{"formula": "monoclinic LiSc2NaO4", "sg": "C2/m", "xc": "DFT-PBE", "formation energy from the elements [eV/atom]": -2.90}
{"formula": "Ga5P2As2Sb", "sg": "Cm", "case": "-1% biaxial strain in the (001) plane", "xc": "DFT-PBEsol", "length of lattice vector a [angstrom]": 13.12, "b-axis lattice constant [angstrom]": 3.962, "cell parameter along the c axis [angstrom]": 9.808, "calculated density [g/cm³]": 5.072, "average distance from each atom to its closest neighbor [angstrom]": 2.392, "minimum distance from P to its nearest neighbors [angstrom]": 2.338}
{"formula": "tetragonal AlCoAg", "sg": "I4mm", "case": "+1.5% equibiaxial strain in (001)", "xc": "DFT-PBEsol", "wavenumber of the lowest-lying optical phonon at the Brillouin zone centre (negative if imaginary) [cm-1]": 139.2}
{"formula": "pyrite-type GeO2", "xc": "DFT-PBEsol", "Voigt–Reuss–Hill shear modulus [GPa]": 153.5, "Hill-averaged Young's modulus [GPa]": 384.0, "elastic stiffness coefficient c11 [GPa]": 457.7, "elastic stiffness coefficient c12 [GPa]": 156.4, "elastic stiffness coefficient c44 [GPa]": 155.5, "polycrystalline Poisson's ratio ν (Hill average)": 0.251, "measured": "GeO2 (amorphous): Young's modulus = 43.1 GPa; GeO2 (amorphous, vitreous): shear modulus = 18.9 GPa (77 K), Poisson's ratio = 0.19 (77 K)"}
{"formula": "ZrTiN2", "sg": "P-6m2", "case": "+0.75% biaxial strain in the (0001) plane", "xc": "DFT-PBEsol", "length of lattice vector a [angstrom]": 3.071, "cell parameter along the c axis [angstrom]": 5.239, "calculated density [g/cm³]": 6.486, "average distance from each atom to its closest neighbor [angstrom]": 2.185, "minimum distance from N to its nearest neighbors [angstrom]": 2.166, "longest center-to-vertex distance in the N coordination polyhedron [angstrom]": 2.244}
{"formula": "tetragonal HgCd2S3", "sg": "I-4m2", "case": "-1% equibiaxial strain in (001)", "xc": "DFT-PBEsol", "remark": "without LO-TO splitting", "highest optical phonon frequency at Γ [cm-1]": 287}
{"formula": "tetragonal Sn2PbSrO6", "sg": "I-42m", "xc": "HSE06@PBE", "calculated direct gap Eg,dir [eV]": 3.111}
{"formula": "smithsonite (ZnCO3)", "xc": "mBJ", "calculated direct gap Eg,dir [eV]": 6.753}